{"formula": "ordered Cd0.5Zn0.5O", "sg": "Cm, No. 8", "case": "(010) face, slab thickness = 5.1 Å", "xc": "GGA-PBEsol", "calculated minimum vertical band gap [eV]": 1.096}
{"formula": "ordered AlSe0.5S0.5", "sg": "P6_3mc, No. 186", "case": "2D form, 2-layer-thick film", "xc": "r²SCAN+D4", "remark": "doubtful", "me* [mₑ]": 0.53}
{"formula": "Cu3In2AlO6", "sg": "C2/m, No. 12", "case": "(100) face, slab thickness = 5.1 Å", "xc": "RPBE", "electron affinity [eV]": 4.1}
{"formula": "Ga2Al2SiO8", "sg": "C2/m, No. 12", "case": "(001) face, slab thickness = 15.0 Å", "xc": "GGA-PBEsol", "calculated minimum vertical band gap [eV]": 1.557}
{"formula": "MnZn", "sg": "Pm-3m, No. 221", "case": "(110) face, slab thickness = 8.5 Å", "xc": "PET-OMat-S (machine-learned potential)", "remark": "not the ground state", "surface energy per unit area [J/m2]": 1.4}
{"formula": "GeTiO3", "sg": "R-3, No. 148", "case": "2D form, 2-layer-thick film", "xc": "LDA", "ionization potential [eV]": 5.6}
{"formula": "α-quartz SiO2", "sg": "P3_121, No. 152", "case": "neutral O monovacancy, 27-atom supercell", "xc": "GGA-PBE", "average outward relaxation of the first-neighbor shell around the defect [Å]": -0.332, "greatest distance moved by any host atom [Å]": 0.671}
{"formula": "TiSi", "sg": "Cmmm", "case": "neutral H interstitial, 32-atom cell, Ti-rich", "xc": "PW91", "remark": "doubtful: it includes the strain energy of another functional's geometry", "energy of formation [eV]": 0.7}
{"formula": "rhombohedral Sb2Se3", "case": "neutral Sb monovacancy, antimony-rich, 35 atoms/cell", "xc": "PET-OMAD-S+D3(BJ) (machine-learned potential)", "energy of formation [eV]": 1.3}
{"formula": "Ga4Al2PN5", "sg": "C2, No. 5", "xc": "r²SCAN", "static dielectric constant ε0": 11}
{"formula": "Cd2MgZnS2Se2", "sg": "Fmm2, No. 42", "xc": "GGA-PBE", "me* [mₑ]": 0.14}
{"formula": "Ag", "case": "(001) film, about 10 Å thick, with Ir for the outermost Ag", "xc": "RPBE", "magnetic moment [μ_B/atom]": 0.5}
{"formula": "LiAgCl2", "sg": "R3m, No. 160", "case": "substitutional Te impurity at the Cl site (next to 1 Ag and 3 Li), 1 in every 14 substituted", "xc": "GGA-PBEsol", "net spin magnetization integrated over the cell [μ_B]": 0.999, "largest local magnetic moment (spin contribution) [μ_B]": 0.344}
{"formula": "Bi2Sb2SeTe5", "sg": "C2/m, No. 12", "case": "2D form, 3-layer-thick film", "xc": "SevenNet-0+D3(BJ) (machine-learned potential)", "cleavage energy Ecl [J/m2]": 0.4}
{"formula": "In2Al5P7", "sg": "Cm, No. 8", "case": "substitutional Si impurity at the Al site (site 5 of 5), 1 in every 15 substituted", "xc": "GGA-PBE", "calculated maximum gap around the Fermi energy [eV]": 0.979, "calculated energy separation between the highest filled and lowest empty states [eV]": 0.000}
{"formula": "HfZrTiMoSi8", "sg": "P2, No. 3", "xc": "GGA-PBE", "mean nearest-neighbour (NN) distance of zirconium for a coordination number of 10 [Å]": 2.778, "mean nearest-neighbour (NN) distance of hafnium for a coordination number of 10 [Å]": 2.774}